C on Si's site next to C on Si's site in 3C-SiC (F-43m) (in its lowest form at each charge) was studied in DD-r²SCAN (remark: not checked against measurements), where its minimum eigenvalue of the elastic dipole tensor P(q = +1), electron chemical potential at the VBM (positive for a defect that expands the host) equals -29.3 eV, its intermediate principal double-force moment of the defect (elastic dipole, positive = expansive), charge +1, Fermi level at the top of the valence band equals -28.4 eV and its largest principal value of the elastic dipole tensor in charge state +1 with the Fermi level at the VBM (positive for lattice expansion) equals -10.2 eV.

Within HSE06 hybrid DFT, Zr on Si's site next to Zr on Si's site in α-quartz SiO2 (P3221) (in its lowest form at each charge) (remark: the supercell may bias an open shell's anisotropy; depends on the cell's size; not checked against measurements) is found to have a minimum eigenvalue of the elastic dipole tensor P(q = +1), electron chemical potential at the VBM (positive for a defect that expands the host) of -3.4 eV, an intermediate principal double-force moment of the defect (elastic dipole, positive = expansive), charge +1, Fermi level at the top of the valence band of 1.8 eV and a largest principal value of the elastic dipole tensor in charge state +1 with the Fermi level at the VBM (positive for lattice expansion) of 12.9 eV.

A nearest-neighbor Zr(Al)–Zn(Al) pair in aluminum nitride (charge-state-specific ground-state geometry) was studied in DD-r²SCAN (remark: not checked against measurements), where its minimum eigenvalue of the elastic dipole tensor P(q = -1), electron chemical potential at the VBM (positive for a defect that expands the host) equals 5.4 eV, its intermediate principal double-force moment of the defect (elastic dipole, positive = expansive), charge -1, Fermi level at the top of the valence band equals 25.4 eV and its largest principal value of the elastic dipole tensor in charge state -1 with the Fermi level at the VBM (positive for lattice expansion) equals 27.3 eV.

A nearest-neighbor Ti(Mg)–Ga(Mg) pair in magnesium oxide (charge-state-specific ground-state geometry) was studied in DD-r²SCAN (remark: the pair may not be bound; the supercell may bias an open shell's anisotropy; not checked against measurements), where its minimum eigenvalue of the elastic dipole tensor P(q = +2), electron chemical potential at the VBM (positive for a defect that expands the host) equals 1.9 eV, its intermediate principal double-force moment of the defect (elastic dipole, positive = expansive), charge +2, Fermi level at the top of the valence band equals 3.9 eV and its largest principal value of the elastic dipole tensor in charge state +2 with the Fermi level at the VBM (positive for lattice expansion) equals 4.5 eV.

Within HSE06 hybrid DFT, a nearest-neighbor Si(In)–Si(In) pair in bixbyite indium(III) oxide (Ia-3, No. 206) (charge-state-specific ground-state geometry) (remark: not checked against measurements) is found to have a minimum eigenvalue of the elastic dipole tensor P(q = +2), electron chemical potential at the VBM (positive for a defect that expands the host) of -25.8 eV, an intermediate principal double-force moment of the defect (elastic dipole, positive = expansive), charge +2, Fermi level at the top of the valence band of -19.5 eV and a largest principal value of the elastic dipole tensor in charge state +2 with the Fermi level at the VBM (positive for lattice expansion) of -11.2 eV.

Within DD-r²SCAN, a Ca(i) center in cuprite (copper(I) oxide) (lowest-energy structure on the migration pathway) (remark: a rival form or path lies close; not checked against measurements) is found to have a minimum eigenvalue of the elastic dipole tensor P(q = +2), electron chemical potential at the VBM (positive for a defect that expands the host) of 7.4 eV, an intermediate principal double-force moment of the defect (elastic dipole, positive = expansive), charge +2, Fermi level at the top of the valence band of 8.4 eV and a largest principal value of the elastic dipole tensor in charge state +2 with the Fermi level at the VBM (positive for lattice expansion) of 9.4 eV.

Cd on Ga's site next to Te on P's site in zinc-blende GaP (F-43m) (in its lowest form at each charge) was studied in DD-r²SCAN (remark: not checked against measurements), where its P_min (q = 0), lowest principal value of the elastic dipole tensor P_ij (P > 0 for expansion) equals 11.6 eV, its intermediate principal elastic dipole component, charge 0 (sign convention: positive = expansive) equals 14.0 eV and its maximum eigenvalue of the elastic dipole tensor P_ij for q = 0 (positive = expansive) equals 14.0 eV.

N on O's site next to Ta on Hf's site in monoclinic HfO2 (P21/c) (in its lowest form at each charge) was studied in HSE06 hybrid DFT (remark: not checked against measurements), where its P_min (q = 0), lowest principal value of the elastic dipole tensor P_ij (P > 0 for expansion) equals -5.6 eV, its intermediate principal elastic dipole component, charge 0 (sign convention: positive = expansive) equals -3.2 eV and its maximum eigenvalue of the elastic dipole tensor P_ij for q = 0 (positive = expansive) equals -2.0 eV.

Within DD-r²SCAN, a nearest-neighbor Mg(C)–Ge(C) pair in cubic diamond (carbon) (charge-state-specific ground-state geometry) is found to have a P_min (q = 0), lowest principal value of the elastic dipole tensor P_ij (P > 0 for expansion) of 16.2 eV, an intermediate principal elastic dipole component, charge 0 (sign convention: positive = expansive) of 68.1 eV and a maximum eigenvalue of the elastic dipole tensor P_ij for q = 0 (positive = expansive) of 68.1 eV.

A nearest-neighbor N(O)–F(O) pair in orthorhombic disilicon dinitride oxide (Cmc21, No. 36) (charge-state-specific ground-state geometry) was studied in DD-r²SCAN (remark: not checked against measurements), where its P_min (q = 0), lowest principal value of the elastic dipole tensor P_ij (P > 0 for expansion) equals 1.2 eV, its intermediate principal elastic dipole component, charge 0 (sign convention: positive = expansive) equals 3.2 eV and its maximum eigenvalue of the elastic dipole tensor P_ij for q = 0 (positive = expansive) equals 5.3 eV.

Within DD-r²SCAN, As on B's site next to C on As's site in cubic BAs (F-43m) (in its lowest form at each charge) (remark: not checked against measurements) is found to have a minimum eigenvalue of the elastic dipole tensor P(q = -1), electron chemical potential at the VBM (positive for a defect that expands the host) of -4.7 eV, an intermediate principal double-force moment of the defect (elastic dipole, positive = expansive), charge -1, Fermi level at the top of the valence band of -4.7 eV and a largest principal value of the elastic dipole tensor in charge state -1 with the Fermi level at the VBM (positive for lattice expansion) of 12.7 eV.

Cd on In's site next to interstitial H in zinc-blende InP (F-43m) (in its lowest form at each charge) was studied in DD-r²SCAN, where its P_min (q = 0), lowest principal value of the elastic dipole tensor P_ij (P > 0 for expansion) equals 4.4 eV, its intermediate principal elastic dipole component, charge 0 (sign convention: positive = expansive) equals 4.4 eV and its maximum eigenvalue of the elastic dipole tensor P_ij for q = 0 (positive = expansive) equals 5.6 eV.

A nearest-neighbor Zn(Al)–Hf(Al) pair in sapphire (aluminum oxide) (charge-state-specific ground-state geometry) was studied in HSE06 hybrid DFT (remark: not checked against measurements), where its P_min (q = 0), lowest principal value of the elastic dipole tensor P_ij (P > 0 for expansion) equals 21.3 eV, its intermediate principal elastic dipole component, charge 0 (sign convention: positive = expansive) equals 27.3 eV and its maximum eigenvalue of the elastic dipole tensor P_ij for q = 0 (positive = expansive) equals 27.3 eV.

Within HSE06 hybrid DFT, a nearest-neighbor S(N)–Mn(Ga) pair in gallium nitride (charge-state-specific ground-state geometry) (remark: the pair may not be bound; not checked against measurements) is found to have a minimum eigenvalue of the elastic dipole tensor P(q = +2), electron chemical potential at the VBM (positive for a defect that expands the host) of 9.2 eV, an intermediate principal double-force moment of the defect (elastic dipole, positive = expansive), charge +2, Fermi level at the top of the valence band of 15.0 eV and a largest principal value of the elastic dipole tensor in charge state +2 with the Fermi level at the VBM (positive for lattice expansion) of 21.8 eV.

Within r2SCAN meta-GGA, Au on Si's site next to N on Si's site in diamond cubic Si (Fd-3m) (in its lowest form at each charge) is found to have a minimum eigenvalue of the elastic dipole tensor P(q = -1), electron chemical potential at the VBM (positive for a defect that expands the host) of -18.0 eV, an intermediate principal double-force moment of the defect (elastic dipole, positive = expansive), charge -1, Fermi level at the top of the valence band of -9.5 eV and a largest principal value of the elastic dipole tensor in charge state -1 with the Fermi level at the VBM (positive for lattice expansion) of -4.8 eV.

Within r2SCAN meta-GGA, a nearest-neighbor Y(Hf)–La(Hf) pair in HZO (Pc, No. 7) (chemically ordered alloy, most stable configuration at every charge state) (remark: not checked against measurements) is found to have a P_min (q = 0), lowest principal value of the elastic dipole tensor P_ij (P > 0 for expansion) of 23.8 eV, an intermediate principal elastic dipole component, charge 0 (sign convention: positive = expansive) of 27.1 eV and a maximum eigenvalue of the elastic dipole tensor P_ij for q = 0 (positive = expansive) of 31.4 eV.

A nearest-neighbor Si(La)–N(O) pair in A-type lanthana (charge-state-specific ground-state geometry) was studied in DD-r²SCAN (remark: not checked against measurements), where its P_min (q = 0), lowest principal value of the elastic dipole tensor P_ij (P > 0 for expansion) equals -10.9 eV, its intermediate principal elastic dipole component, charge 0 (sign convention: positive = expansive) equals -10.1 eV and its maximum eigenvalue of the elastic dipole tensor P_ij for q = 0 (positive = expansive) equals 2.3 eV.

Within HSE06 hybrid DFT, F on O's site next to Zn on Ga's site in beta-Ga2O3 (C2/m) (in its lowest form at each charge) (remark: not checked against measurements) is found to have a P_min (q = 0), lowest principal value of the elastic dipole tensor P_ij (P > 0 for expansion) of 2.5 eV, an intermediate principal elastic dipole component, charge 0 (sign convention: positive = expansive) of 4.0 eV and a maximum eigenvalue of the elastic dipole tensor P_ij for q = 0 (positive = expansive) of 4.5 eV.

Within HSE06 hybrid DFT, a nearest-neighbor Y(Zr)–Ta(Zr) pair in monoclinic zirconium dioxide (charge-state-specific ground-state geometry) (remark: the supercell may bias an open shell's anisotropy; not checked against measurements) is found to have a minimum eigenvalue of the elastic dipole tensor P(q = +1), electron chemical potential at the VBM (positive for a defect that expands the host) of 2.8 eV, an intermediate principal double-force moment of the defect (elastic dipole, positive = expansive), charge +1, Fermi level at the top of the valence band of 4.5 eV and a largest principal value of the elastic dipole tensor in charge state +1 with the Fermi level at the VBM (positive for lattice expansion) of 4.9 eV.

Within DFT (PBEsol), a nearest-neighbor V(Y)–Be(Y) pair in cubic yttria (lowest-energy structure on the migration pathway) (remark: the pair may not be bound; a rival form or path lies close; not checked against measurements) is found to have a minimum eigenvalue of the elastic dipole tensor P(q = -4), electron chemical potential at the VBM (positive for a defect that expands the host) of -0.9 eV, an intermediate principal double-force moment of the defect (elastic dipole, positive = expansive), charge -4, Fermi level at the top of the valence band of 4.5 eV and a largest principal value of the elastic dipole tensor in charge state -4 with the Fermi level at the VBM (positive for lattice expansion) of 21.6 eV.

Within HSE06 hybrid DFT, a nearest-neighbor V(Sc)–Ti(Sc) pair in cubic scandia (lowest-energy structure on the migration pathway) (remark: a rival form or path lies close; not checked against measurements) is found to have a minimum eigenvalue of the elastic dipole tensor P(q = -2), electron chemical potential at the VBM (positive for a defect that expands the host) of -1.9 eV, an intermediate principal double-force moment of the defect (elastic dipole, positive = expansive), charge -2, Fermi level at the top of the valence band of 1.7 eV and a largest principal value of the elastic dipole tensor in charge state -2 with the Fermi level at the VBM (positive for lattice expansion) of 8.1 eV.

Interstitial S in zinc-blende GaAs (F-43m) (in the lowest form on its migration path) was studied in HSE06 hybrid DFT (remark: the same calculation in r2SCAN missed its lab check), where its P_min (q = 0), lowest principal value of the elastic dipole tensor P_ij (P > 0 for expansion) equals 4.2 eV, its intermediate principal elastic dipole component, charge 0 (sign convention: positive = expansive) equals 6.2 eV and its maximum eigenvalue of the elastic dipole tensor P_ij for q = 0 (positive = expansive) equals 20.8 eV.

An Y(Ga) center in CuAu-I ordered As2GaIn (P-4m2, No. 115) (chemically ordered alloy, most stable configuration at every charge state) was studied in DD-r²SCAN (remark: not checked against measurements), where its P_min (q = 0), lowest principal value of the elastic dipole tensor P_ij (P > 0 for expansion) equals 7.2 eV, its intermediate principal elastic dipole component, charge 0 (sign convention: positive = expansive) equals 9.6 eV and its maximum eigenvalue of the elastic dipole tensor P_ij for q = 0 (positive = expansive) equals 9.6 eV.

Within r2SCAN meta-GGA, a nearest-neighbor S(Ge)–C(Ge) pair in germanium (charge-state-specific ground-state geometry) is found to have a P_min (q = 0), lowest principal value of the elastic dipole tensor P_ij (P > 0 for expansion) of -13.4 eV, an intermediate principal elastic dipole component, charge 0 (sign convention: positive = expansive) of -13.4 eV and a maximum eigenvalue of the elastic dipole tensor P_ij for q = 0 (positive = expansive) of 4.6 eV.